Task: estimate the DFT-r2SCAN result for Ni3Bi2Se2 (space group R-3c).
Answer: net moment 0.00 μB per atom